HSE06 predicts that an O vacancy with added H near the interface of amorphous ZrO2 on amorphous Al2O3 (0.6 Å into the amorphous ZrO2 from interface 1) (remark: one site in one model; this method missed its lab check) has a Fermi contact coupling of 91Zr at the atom carrying the most spin, charge state 0 of -16.1 MHz.